Q: What does harmonic transition-state theory on r²SCAN+rVV10//rev-vdW-DF2 give for CH3CH* → CH3* + CH* on Ir(100) (remark: the same calculation in rev-vdW-DF2 missed its lab check on barriers)?
A: The log10 of the forward rate coefficient in s⁻¹ at 200 °C is 1.1, the log10 of the forward rate coefficient in s⁻¹ at 300 °C is 3.2, the log10 of the forward rate coefficient in s⁻¹ at 400 °C is 4.6 and the 300 °C reverse rate constant per site at unit coverages, log10(k/s⁻¹) is -3.6.